With PBEsol on r2SCAN geometries, we obtain for dissolved Cu in Ta4N3 (space group #139) (an ordered alloy, rich limits set by the pure elements or spontaneous vacancies, ignoring other compounds) (remark: the same calculation in r2SCAN missed its lab check) an equilibrium activation energy of diffusion by Ta vacancies, from its most stable site (Ta-rich) of 4.83 eV and an equilibrium activation energy of diffusion by Ta vacancies, from its most stable site (N-rich) of 3.83 eV.